Simulation summary

Formula  Space group  Method  Result
Ni4Pd3Pt2  C2/m  r2SCAN  number of electrons in occupied 3d states per Ni atom 8.7; normalized first moment of the occupied Ni 3d projected density of states about E_F -2.15 eV; number of electrons in occupied 4d states per Pd atom 9.3; normalized first moment of the occupied Pd 4d projected density of states about E_F -3.20 eV; number of electrons in occupied 5d states per Pt atom 9.0; normalized first moment of the occupied Pt 5d projected density of states about E_F -3.47 eV
orthorhombic SrPdZn2In  Imm2, orthorhombic  r2SCAN  ρλ along the worst axis 22.4 ×10⁻¹⁶ Ω m²
monoclinic LiMnInI4  P2_1/m, monoclinic  r2SCAN+U+rVV10  ΔH_f -0.8 eV/atom
hexagonal GdAgO2  P6_3/mmc, hexagonal  r2SCAN  V_zz at the O nucleus 6.27 ×10²¹ V/m²; asymmetry parameter of the electric field gradient at O 0.00; magnitude of C_Q(O) 3.88 MHz; highest ν_NQR(O) 1.16 MHz
BaAg2SbSe4  I222  r2SCAN+rVV10  V_zz at the Sb nucleus -0.76 ×10²¹ V/m²; asymmetry parameter of the electric field gradient at Sb 0.44; magnitude of C_Q(Sb) 9.94 MHz; highest ν_NQR(Sb) 2.88 MHz; V_zz at the Se nucleus 26.5 ×10²¹ V/m²; asymmetry parameter of the electric field gradient at Se 0.83
monoclinic Ba2Co2P2N  C2/m, monoclinic  r2SCAN  mean net atomic charge of Ba from Bader analysis 1.29 e; mean net atomic charge of Co from Bader analysis 0.41 e; mean net atomic charge of P from Bader analysis -1.04 e; mean net atomic charge of N from Bader analysis -1.32 e
orthorhombic BaAgIn2Sn  Imm2, orthorhombic  r2SCAN  minimum silver–indium bond distance d_min 2.87 Å; minimum indium–tin bond distance d_min 2.88 Å; smallest indium–indium separation d_min 2.89 Å; minimum barium–tin bond distance d_min 3.70 Å
orthorhombic Mg2Rh3Si  Cmmm, orthorhombic  r2SCAN  ΔH_f -0.8 eV/atom
tetragonal LaRu2Al2B  P4/mmm, tetragonal  r2SCAN  reflectivity for light of wavelength 450 nm 39 %; reflectivity for light of wavelength 550 nm 43 %; reflectivity for light of wavelength 633 nm 42 %; reflectivity for light of wavelength 650 nm 42 %
CmTaO4  C2/c  r2SCAN  minimum tantalum–oxygen bond distance d_min 1.86 Å; Cm–O nearest-neighbor distance 2.38 Å
orthorhombic LaFeIn2  Cmcm, orthorhombic  r2SCAN  minimum iron–indium bond distance d_min 2.77 Å; minimum lanthanum–iron bond distance d_min 3.14 Å
LiCrGe2O6 pyroxene  -  r2SCAN+U  V_zz at the Li nucleus 0.06 ×10²¹ V/m²; asymmetry parameter of the electric field gradient at Li 0.90; magnitude of C_Q(Li) 0.058 MHz; highest ν_NQR(Li) 0.032 MHz; V_zz at the Cr nucleus 1.48 ×10²¹ V/m²; asymmetry parameter of the electric field gradient at Cr 0.50